Simulation summary

1. Nb3S3TeSe2, two-dimensional structure: PBEsol (remark: doubtful: the cell and its end members may not have kept one structure) energy of mixing from NbSSe and NbSTe as such sheets -3.009 meV/atom